First-principles data

According to r2SCAN with HSE06's shift, amorphous (Ta₂O₅)₀.₅₉(Al₂O₃)₀.₄₁ (remark: a learned potential made the glass) has a calculated Tauc band gap of 4.892 eV and a real part of the refractive index at 633 nm of 1.925.